Task: estimate the r2SCANh result for the palladium gallium tin oxide PdGa₂₀Sn₄O₄₀ (C2/m, #12).
Answer: heat of formation -2.0 eV per atom

Q: What does r²SCAN give for intermetallic SmCoGa₅ (P4/mmm, #123)?
A: The heat of formation is -0.5 eV per atom.

Q: What does r2SCAN+D4 give for the tantalum sulfide Ta₃S₂ (I4/mmm, #139)?
A: The heat of formation is -0.8 eV per atom.

Task: estimate the r²SCAN result for Ir (C2/m, #12).
Answer: heat of formation 0.2 eV per atom

Task: estimate the HSE result for the copper tantalum oxide CuTaO₃ (R3̄c, #167).
Answer: heat of formation -2.1 eV per atom

Task: estimate the r²SCAN result for KSrSc₆Au₈Ge₈ (P31m, #157).
Answer: heat of formation -0.7 eV per atom

Q: What does r²SCAN give for SrLaFeMoO₆ (P2₁/c, #14)?
A: The heat of formation is -2.7 eV per atom.

Task: estimate the r2SCAN+rVV10 result for the tantalum molybdenum nitride Ta₂MoN₅ (Cmcm, #63).
Answer: heat of formation -0.9 eV per atom

Task: estimate the HSEsol result for the magnesium mercury tin telluride Mg₁₁Hg₄SnTe₁₆ (I4̄2m, #121).
Answer: heat of formation -0.7 eV per atom

Q: What does SCAN give for intermetallic RhPd₂Au₃Be₄ (Amm2, #38)?
A: The heat of formation is -0.5 eV per atom.

Q: What does r²SCAN give for WNi10Cu6Al (Pmm2)?
A: The heat of formation is -0.1 eV per atom.

Q: What does r²SCAN give for Sr5Cu6O8 (Im-3m)?
A: The heat of formation is -1.8 eV per atom.

Q: What does r2SCAN+rVV10 give for ordered CuNbSe₁.₅S₀.₅ (P2₁/m, #11)?
A: The heat of formation is -0.7 eV per atom.

Task: estimate the r2SCAN+rVV10 result for KTlCS₃ (Cc, #9).
Answer: heat of formation -0.4 eV per atom

Task: estimate the r²SCAN result for the bismuth tantalum nitride BiTa₂₉N₅₀ (Amm2, #38).
Answer: heat of formation -1.2 eV per atom

Task: estimate the r2SCAN+rVV10 result for Bi2Nb4O13 (Cmc21).
Answer: heat of formation -2.5 eV per atom

Task: estimate the r²SCAN result for the magnesium iron iridium boride Mg₂FeIr₅B₂ (P4/mbm, #127).
Answer: heat of formation -0.5 eV per atom

Q: What does r2SCAN+rVV10 give for NaBiTeSe (R3m, #160)?
A: The heat of formation is -0.7 eV per atom.

Task: estimate the HSE result for the calcium aluminum vanadium oxide Ca₃AlV₁₂O₃₂ (P1, #1).
Answer: heat of formation -2.6 eV per atom

Q: What does r²SCAN give for Zr5Pd6Sn9 (Pnna)?
A: The heat of formation is -0.7 eV per atom.

Task: estimate the r2SCAN+rVV10 result for ordered Sr₀.₅Ca₀.₅Te₀.₅Se₀.₅ (R3m, #160).
Answer: heat of formation -2.1 eV per atom

Task: estimate the r²SCAN result for the samarium ruthenium germanide SmRuGe (I4/mmm, #139).
Answer: heat of formation -0.8 eV per atom

Q: What does r²SCAN give for the copper tungsten oxide Cu₂W₂O₇ (P1̄, #2)?
A: The heat of formation is -1.7 eV per atom.

Task: estimate the r²SCAN result for HfNbO4 (I41md).
Answer: heat of formation -3.2 eV per atom

Q: What does r²SCAN give for NaCaSbO₄ (Pbcn, #60)?
A: The heat of formation is -2.2 eV per atom.

Task: estimate the r²SCAN result for the lithium magnesium cobalt fluoride LiMg₄CoF₁₂ (P2₁2₁2, #18).
Answer: heat of formation -3.4 eV per atom

Task: estimate the r²SCAN result for Zr3Tl2C2 (R-3m).
Answer: heat of formation -0.7 eV per atom

Task: estimate the r2SCAN+rVV10 result for TlZr₂AsSe₂ (P6̄m2, #187).
Answer: heat of formation -1.2 eV per atom

Task: estimate the r²SCAN result for AlAsS₄ (P4̄2c, #112).
Answer: heat of formation -0.5 eV per atom

Q: What does HSE give for CsRbInGaO4 (I-4)?
A: The heat of formation is -1.7 eV per atom.

Q: What does HSE give for the lead oxide PbO (C2/c, #15)?
A: The heat of formation is -1.0 eV per atom.
In experiments on PbO (litharge, P4/nmm), the formation enthalpy is -219 kJ/mol, or -1.13 eV/atom (298 K).

Task: estimate the r2SCAN+D4 result for Sb4Te3 (R-3m).
Answer: heat of formation -0.1 eV per atom